Simulation summary

The (0001) surface of Ba3GaN3 (P63/m) (11.4 Å slab) was studied in PBE0@PBE, where its IP equals 3.9 eV.
The (001) surface of low cristobalite (SiO2) (8.6 Å slab) was studied in PBE, where its IP equals 8.0 eV. As measured, SiO2 (amorphous) has an ionisation energy of 9.4 eV.